DFT results

DFT (r2SCAN) gives Cs2KLi3Se3O12 (space group No. 44) (remark: doubtful) a reciprocal of the direction-averaged inverse hole effective mass of 2.540 m₀. hybrid DFT (HSE06) predicts that a (10-10) slab of Fe2Co (space group No. 164) (10.3 Å thin film) has a work function of 4.18 eV. HSEsol+SOC gives a (001) slab of WIr2Al8 (space group No. 71) (11.0 Å thin film) a calculated energy band gap of 0.00 eV. DFT-PBEsol gives Ta3Te4 (space group P63/m) a bulk modulus of 73 GPa. hybrid DFT (HSE06) predicts that a neutral Ir vacancy (site 1 of 3) in Hf2Ir5Pt (space group Pbam) (32-atom cell, from the pure elements) (remark: doubtful: it includes the strain energy of another functional's geometry) has an E_f of 3.44 eV. DFT (r2SCAN) gives Ti4ZnGeC2 (space group P-6m2) an electronic DOS in a window of about ±0.2 eV centered on the Fermi energy of 0.422 states/eV per atom. MACE-MPA-0 (machine-learned potential) gives the (110) surface of HfTi3Cu2 (space group P4mm) (4.2 Å film) a surface formation energy of 1.64 J m-2. DFT-PBEsol predicts that a neutral Cu antisite on the Nb site (14-fold site) in Nb3Ru4Cu (space group No. 139) (periodic cell with 32 atoms) has an electronic DOS in a window of about ±0.4 eV centered on the Fermi energy of 0.491 states/eV per atom. hybrid DFT (HSE06) predicts that Mg2Hg2Zn3CdS8 (space group No. 6) has an enthalpy of formation of -0.86 eV atom⁻¹. DFT (r2SCAN) predicts that H8CdCuO4Cl4 (space group No. 2) has a max. atomic spin moment ms of 0.668 Bohr magnetons. hybrid DFT (HSE06) predicts that a (110) slab of AgInBi (space group No. 216) (9.6 Å thin film) (remark: doubtful: it includes the strain energy of another functional's geometry) has a surface formation energy of 0.40 J m-2. SevenNet-0 (machine-learned potential) predicts that a neutral Ne interstitial in BaOsTeO6 (space group P312) (27-atom cell, from the pure elements) has an E_f of 0.76 eV. DFT-PBEsol gives Se substituting for As in TaNb5AsP5 (space group P1) (1 in 4) a ΔE_sub of -0.25 eV. HISS predicts that a (010) slab of PbN3Br (space group No. 62) (8.4 Å thin film) has an IP of 7.05 eV. hybrid DFT (HSE06) predicts that a (010) slab of SrInClBr2 (space group No. 11) (7.1 Å thin film) has an electron affinity χ of 1.93 eV. hybrid DFT (HSE06) predicts that a Si substitutional on Bi in Sr2In2Bi2As (space group No. 12) (substitution level 1/8) has an electronic DOS in a window of about ±0.4 eV centered on the Fermi energy of 0.262 states/eV per atom.